Simulation summary

Crystal; Theory; Remark; PKa at 25 °C
the aqueous equilibrium [Sc(H2O)7]³⁺ ⇌ [Sc(OH)(H2O)5]²⁺ + H2O + H⁺; PBE0-D3(BJ)/SMD//B3LYP-D4 with no outer waters and a literature proton hydration energy; "the same calculation in ωB97M-V/SMD missed its lab check; the method's mean absolute error on like measurements is 4.1 log units"; -1.2